Simulation summary

Calculations on LaBi₂O₄Br [P4/mmm, #123] (same cell size and shape as YBi₂O₄Br) with PBEsol yield a calculated Eg of 1.09 eV.

With DD-PBE0, we obtain for Li₂TlBiI₄Br₂ [P1, #1] a calculated Eg of 3.67 eV.

Calculations on AcGaF₆ [R3̄m, #166] with HSE06 yield a calculated Eg of 8.56 eV.

Calculations on InO [I4/mmm, #139] ((001) biaxial strain, ε = +1%) with HSE06 yield a calculated Eg of 1.46 eV.